Simulation summary

1. BaScCuSe3 (Cmcm), As_Se (6-fold site), 1 out of 18: DFT-r2SCAN lattice parameter a 4.048 Å, b 13.98 Å, unit-cell edge length c 10.25 Å, average distance from the dopant atom to the nearest neighboring atom 2.359 Å, relative change in mean atomic volume 0.077 %